{"compound": "scandium orthoaluminate", "space_group": "R3c", "method": "PBE", "mean electron effective mass [electron masses]": 3.26}